First-principles data

Within LAK on r2SCAN geometries, a Zn atom (bonded to 4 O; 3.68 Å from the defect) at interstitial H (charge +1; as a hydroxyl; nearest metals In at 2.5 Å, Zn at 2.6 Å, Zn at 2.8 Å, Ga at 2.9 Å and Zn at 3.2 Å) in amorphous InGaZnO4 of low density (5.53 g/cm³) (remark: such values missed their lab check; a learned potential made the glass) is found to have a quadrupole coupling C_Q of ⁶⁷Zn of -26.4 MHz.
A Zn atom (bonded to 4 O at 1.92 to 2.05 Å) (the higher in coupling of 2 such) in a-In-Zn-O (cation ratio In:Zn = 1:3) (defect-free, quenched sample 2) was studied in r2SCAN meta-GGA (remark: such values missed their lab check; a learned potential made the glass), where its quadrupole coupling C_Q of ⁶⁷Zn equals 20.7 MHz and its field-gradient asymmetry η equals 0.74.